Computed values

LDA predicts that BeSeO4 (I-4, no. 82) (at the lattice parameters of BeSO4) (remark: doubtful) has a hole mass (harmonic mean over directions) of 2.481 m_e.

RPBE predicts that GeSi3O8 (C2, no. 5) (-1% uniaxial strain parallel to [010]) has a hole mass (harmonic mean over directions) of 2.450 m_e, an energy relative to the unstrained cell of 0.382 meV/atom and a uniaxial stress, positive in tension of -0.499 GPa.

LDA predicts that Pb2SnO3 (P21/m) (remark: doubtful: the gap is so narrow that the bands may be inverted) has a hole mass (harmonic mean over directions) of 1.264 m_e.

LDA predicts that cubic perovskite CsCdF3 (biaxially strained by -1.6% in the (001) plane) (remark: doubtful) has a hole mass (harmonic mean over directions) of 0.893 m_e.

LDA gives In6WO12 (R-3, no. 148) (biaxially strained by +3% in the (0001) plane) a hole mass (harmonic mean over directions) of 4.180 m_e.

PBE+D3(BJ) gives ScCl3 (R-3, no. 148) (biaxially strained by +1.5% in the (0001) plane) a hole mass (harmonic mean over directions) of 1.494 m_e, an energy relative to the unstrained cell of 2.043 meV/atom and a mean in-plane stress, positive in tension of 0.828 GPa.

r²SCAN gives cubic pyrochlore Pb2Ta2O7 (at 3 GPa) (remark: doubtful) a hole mass (harmonic mean over directions) of 2.165 m_e.

r2SCAN+rVV10 gives hexagonal BN (+2% strain along [1-100], no Poisson relaxation) (remark: doubtful) a hole mass (harmonic mean over directions) of 1.001 m_e.

GGA-PBEsol predicts that an isolated sheet of Ge4P2BrCl (uniaxial strain of +6% in the sheet plane, transverse to the shortest primitive vector) (remark: doubtful) has a hole mass (harmonic mean over directions) of 0.483 m_e.

GGA-PBEsol gives Pb2SiSe4 (P21/c, no. 14) (remark: doubtful) a hole mass (harmonic mean over directions) of 0.510 m_e.

PBE+D3(BJ) predicts that LiInPBr (R3m, no. 160) (remark: doubtful) has a hole mass (harmonic mean over directions) of 0.350 m_e.

GGA-PBEsol predicts that Ge3SiO8 (P2/m, no. 10) has a hole mass (harmonic mean over directions) of 1.282 m_e.

GGA-PBEsol gives thenardite (Na2SO4) (Fddd) (+1.5% biaxial strain in the (001) plane) (remark: doubtful) a hole mass (harmonic mean over directions) of 6.789 m_e.

GGA-PBEsol predicts that CdMg3Sn2O8 (Imm2, no. 44) (+2.25% [010]/[100] shear strain) (remark: doubtful) has a hole mass (harmonic mean over directions) of 2.331 m_e.

MS2 predicts that Ga3AlP4 (Cm) (+1.5% biaxial strain in the (001) plane) has a hole mass (harmonic mean over directions) of 0.300 m_e.

GGA-PBEsol predicts that paraelectric LiTaO3 has a hole mass (harmonic mean over directions) of 1.706 m_e.